DFT results

| crystal | symmetry | case | theory | remark | result |
|---|---|---|---|---|---|
| Al<sub>8</sub>Y<sub>3</sub>Ba | P3m1, No. 156 | - | PET-OMat-S (machine-learned potential) | - | bulk modulus 65 GPa |
| TaBiSrBaO<sub>6</sub> | Cm, No. 8 | - | r2SCAN meta-GGA | - | enthalpy of formation -2.76 eV per atom |
| Ti<sub>3</sub>Te<sub>2</sub>Se | R32, No. 155 | - | PET-OMat-S (machine-learned potential) | - | G<sub>Hill</sub> 64.36 GPa; Young's modulus (Voigt–Reuss–Hill average) 157.9 GPa; c<sub>11</sub> 149.4 GPa; c<sub>12</sub> 53.97 GPa; c<sub>13</sub> 64.30 GPa; c<sub>33</sub> 219.8 GPa |
| Cu<sub>2</sub>ThK<sub>2</sub>S<sub>4</sub> | C2/m, No. 12 | (100) biaxial strain, ε = +1.5% | r2SCAN meta-GGA | - | lowest zone-center optical phonon frequency (negative if imaginary) 66.82 cm-1; mean clamped-ion dielectric constant 5.256; long-wavelength index of refraction (isotropic average) 2.293 |
| HgAgCuSiTe<sub>4</sub> | I-4, No. 82 | - | OFR2 | - | enthalpy of mixing ΔH<sub>mix</sub> from the I-42m end members Cu<sub>2</sub>HgSiTe<sub>4</sub> and Ag<sub>2</sub>HgSiTe<sub>4</sub> -0.712 meV atom⁻¹ |
| Ga<sub>2</sub>NiHf<sub>6</sub> | P-62m, No. 189 | - | PET-OMat-S (machine-learned potential) | - | G<sub>Hill</sub> 50.44 GPa; Young's modulus (Voigt–Reuss–Hill average) 132.0 GPa; c<sub>11</sub> 184.4 GPa; c<sub>12</sub> 76.86 GPa; c<sub>13</sub> 95.93 GPa; c<sub>33</sub> 132.4 GPa |
| Ca2BrCl7 | P1 | - | DFT (PBEsol) | - | bulk modulus 15 GPa |
| VSe | P63/mmc | -1.6% biaxial strain in the (0001) plane | DFT (PBEsol) | not the ground state | lowest zone-center optical phonon frequency (negative if imaginary) 162.6 cm-1 |